r²SCAN gives K2Mo3As4O20 (No. 15) a me* along b of 3.6 m0, an electron eff. mass (10° off the (100) normal) of 5.9 m0 and an effective electron mass at 10° to the c direction of 16 m0.
r²SCAN predicts that ZnSbF5 (No. 15) has an electron m* (∥ c) of 2.2 m0, a me* along b of 8.3 m0 and an electron effective mass m* parallel to the reciprocal axis a* of 48 m0.
r²SCAN+rVV10 predicts that C8H8CaO8 (P-1) has an electron effective mass at 12° from the a axis of 1.4 m0, an electron effective mass me* (12° off the b-axis) of 2.4 m0 and an electron effective mass in a direction tilted 17 degrees from the perpendicular to the ab plane of 3.3 m0.
r²SCAN+rVV10 predicts that C13H15NOS2 (P21) has a me* along b of 14 m0.